DFT results

## Cl-terminated Si(100)-(2×1) (one Cl per dimer atom), F atom (in F4Hf; bonded to Hf; one of 3 alike) of reacted HfF4 (turned into ClF4Hf (with Cl from the slab, on Si)), adsorbed at an areal density of 0.85/nm²
r2SCAN+rVV10 results
remark: other products may be lower
length of the F–Hf bond: 1.89 Å
z − z(top heavy atom of the adsorbate-free surface): 1.4 Å

## bare (0001)-oriented ruthenium surface, F atom (bonded to Hf) of intact adsorbed HfF4, adsorbed at an areal density of 0.99/nm²
r2SCAN+rVV10 results
length of the F–Hf bond: 1.90 Å
z − z(top heavy atom of the adsorbate-free surface): 3.9 Å

## monoclinic HfO<sub>2</sub>(-111) hydroxylated to 2.3 bridged and 2.3 terminal OH groups/nm², F atom (bonded to Hf of the surface) of reacted XeF2 (split into Xe (on Hf) and 2 × F (on Hf)), adsorbed at an areal density of 0.76/nm²
r2SCAN+rVV10 results
remark: other products may be lower
F–Hf bond length to the surface: 1.94 Å
z − z(top heavy atom of the adsorbate-free surface): 0.4 Å

## hafnon (hafnium orthosilicate), fluorine–vacancy complex (F<sub>O</sub>–Vac<sub>Si</sub>), defect charge -3, Cs point symmetry
RPBE at r2SCAN's lattice results
shortest F–Hf bond length at the defect: 2.036 Å

## HfZrO4 (Pc), F on O's site, polar orthorhombic phase, Hf and Zr in alternate (001) planes, charge +1, at a 3-fold site of O, C1 symmetry
PBEsol at r2SCAN's lattice results
shortest F–Hf bond length at the defect: 2.145 Å